Computed values

Q: What does RPBE//rev-vdW-DF2 give for O*-assisted transformation of adsorbed Rh(acac) into Rh(CH₃C(O)CHC(CH₂)O)* on Rh(100), with OH* as co-product (acac: acetylacetonate) (remark: this method puts whole depositions too far uphill)?
A: The ΔEr (each adsorbed species calculated separately) is -0.41 eV.

Task: estimate the rev-vdW-DF2 result for the reaction SiI2N(C(CH3)(NCH3))(CH3)* → SiIN(C(CH3)(NCH3))(CH3)* + I* on Ni/Si-terminated NiSi(010) (axes b < a < c) (remark: not checked against measurements).
Answer: ΔEr (each adsorbed species calculated separately) -0.54 eV

Q: What does RPBE//r2SCAN+rVV10 give for the reaction F* + H* → HF(g) (recombinative desorption) at the two atoms of one dimer (Ge-F and Sn-H) on otherwise hydrogen-covered germanium (001)-(2×1) surface (in-plane supercell area 2.56 nm²) (remark: not checked against measurements)?
A: The energy change of reaction, final state = separated products is 0.80 eV, the ΔE_rxn (adsorbed products, before desorption) is 0.79 eV and the energy required to desorb the gaseous product is 0.01 eV.

Task: estimate the RPBE//rev-vdW-DF2 result for the decomposition of chemisorbed or physisorbed HCN to surface-bound CN and H on Al/Ru-terminated RuAl(110) (remark: not checked against measurements).
Answer: ΔEr (each adsorbed species calculated separately) 0.11 eV

Q: What does r2SCAN+rVV10//rev-vdW-DF2 give for the reaction Al(CH3CH(CH2)CH3)(iPr-amd)* → Al(iPr-amd)* + CH3CH(CH2)CH3* on Al/Cu-terminated η2-CuAl(001) (axes b < c < a) (iPr-amd: N,N'-diisopropylacetamidinate) (remark: this method puts whole depositions too far uphill)?
A: The ΔEr (each adsorbed species calculated separately) is 0.61 eV.

Q: What does PBE0-D3(BJ) on r2SCAN+rVV10 geometries give for the reaction In-O + HBr → In-Br + H-O of one molecule with one In-O bond in amorphous InGaZnO₄ network (at one typical 2.2 Å bond of the attacked InO5 unit, leaving-group O attached to 2 Zn and 2 In, its other bonds at 103°, 104° and 105° to this one) (remark: the same calculation in r2SCAN+rVV10 missed its lab check on reaction energies; a learned potential made the glass; other bonds change too; the search is unsure in glasses with a metal; the molecule falls apart with no barrier)?
A: The ΔEr with respect to the isolated gas molecule and the empty glass host (exothermic if < 0) is 1.25 eV.

Task: estimate the HSE06-D3(BJ)//r2SCAN+rVV10 result for the reaction O-H* + O-Ni(acac)* → (O)2Ni* + Hacac (later ligand exchange; following O-H* + Ni(acac)2 → O-Ni(acac)* + Hacac; the grafted Ni is bonded to one O, one OH and one Si of the surface) on amorphous SiO₂ surface bearing 4.1 OH groups per nm² (in-plane supercell area 1.45 nm²) (remark: not checked against measurements; a second program differs on some of this step's energies; a structure isn't fully relaxed; one patch of a glass that a learned potential made).
Answer: ΔE_rxn (adsorbed products, before desorption) 0.87 eV

Task: estimate the rev-vdW-DF2 result for SiBr₂CH₃(ads) → SiBrCH₃(ads) + Br(ads) on Si-terminated Mo₅Si₃(110) (remark: not checked against measurements).
Answer: ΔEr (each adsorbed species calculated separately) -0.93 eV

Task: estimate the rev-vdW-DF2 result for HCOOH* → COOH* + H* on acac-precovered Ru(101̄5) (1.8 acac/nm²) (1.69 nm² cell, acac: acetylacetonate) (remark: not checked against measurements).
Answer: ΔEr (each adsorbed species calculated separately) -0.68 eV

Q: What does RPBE//rev-vdW-DF2 give for the reaction Ir(CH2CHCH2)3* → Ir(CH2CHCH2)2* + CH2CHCH2* on Ir(111) precovered with 3.7 CH3C per nm² (1.61 nm² cell) (remark: this method puts whole depositions too far uphill)?
A: The ΔEr (each adsorbed species calculated separately) is -1.67 eV.

Q: What does PBE0-D3(BJ) on r2SCAN+rVV10 geometries give for the reaction Al-O + H2 → Al-H + H-O of one molecule with one Al-O bond in amorphous HfAl₂O₅ network (for one 1.8 Å Al–O bond chosen for its low-energy transition state, attacked Al coordinated by 4 O, leaving O by 3 Al, Al–O–Al angles 120° and 131° to that bond) (remark: the same calculation in r2SCAN+rVV10 missed its lab check on reaction energies; a learned potential made the glass; other bonds change too; the search is unsure in glasses with a metal; includes a lasting rearrangement of the glass)?
A: The ΔEr with respect to the isolated gas molecule and the empty glass host (exothermic if < 0) is 0.50 eV.

Q: What does optB88-vdW//rev-vdW-DF2 give for decomposition of Zr(C₂H₅)I₃* to ZrI₃* + C₂H₅* on D0₂₃-structured (I4/mmm) ZrAl₃(110) with Al termination (remark: this method puts whole depositions too far uphill)?
A: The ΔEr (each adsorbed species calculated separately) is 0.21 eV.